{"compound": "pre-reactive complex for the oxidative addition reaction CuI + H₂O → CuH(OH)I in the gas phase", "system": "singlet spin state", "method": "ωB97M-V//ωB97X-D3(BJ)", "remark": "not checked against measurements", "enthalpy at 298 K relative to the separated reactants [kJ/mol]": -96.1}
{"compound": "entrance-channel complex of the protolysis NbBr₅(g) + (CH₃)₃CNH₂(g) → Nb((CH₃)₃CNH)Br₄(g) + HBr(g)", "system": "singlet spin state", "method": "r2SCAN-D4//ωB97X-D3(BJ)", "remark": "not checked against measurements", "enthalpy at 298 K relative to the separated reactants [kJ/mol]": -102.3}